Computed values

The (001) surface of monoclinic HfO2 (P21/c) (13.2 Å film) was studied in r²SCAN+SOC (remark: doubtful: it includes the strain energy of another functional's geometry), where its E<sub>surf</sub> equals 1.73 J/m^2.